Within DFT-PBEsol, Sr$_2$SnTe$_3$ in P$\bar{3}$m1 (on the lattice of Ca2SnTe3) is found to have a bulk modulus of 57 GPa.
V$_5$CrFe$_4$ in P4/mmm was studied in DFT-r2SCAN (remark: doubtful), where its bulk modulus equals 111 GPa.
Within MEAM (force field), Co$_{13}$Fe$_3$ in Amm2 is found to have a bulk modulus of 201 GPa.
Within PET-OMAD-S (machine-learned potential), Zr$_3$WN$_6$ in Cmc2$_1$ is found to have a bulk modulus of 186 GPa.
Within PET-OMat-S (machine-learned potential), ZrPdSi in Pnma is found to have a bulk modulus of 155 GPa.
CoAl5 in P4/mmm (on the lattice of AgAl5) was studied in DFT-r2SCAN, where its bulk modulus equals 64 GPa.
Within DFT-PBEsol, Sc$_4$LiAg$_3$ in P4/mmm is found to have a bulk modulus of 68 GPa.
MnSTe in F-43m was studied in DFT-PBEsol, where its bulk modulus equals 72 GPa.
Within DFT-HSE06, Sc$_4$As$_2$PSe in P4/mmm is found to have a bulk modulus of 97 GPa.
Within MACE-MPA-0 (machine-learned potential), TaNbNiAl$_5$ in Pmm2 is found to have a bulk modulus of 156 GPa.
Within DFT-PBEsol, Ti4CoAg3 in P4/mmm (remark: doubtful: it relaxed to a cell whose proportions differ from the given one's by over 8%) is found to have a bulk modulus of 132 GPa.
Within MACE-MPA-0 (machine-learned potential), Ba$_4$Zr$_3$O$_{10}$ in I4/mmm is found to have a bulk modulus of 126 GPa.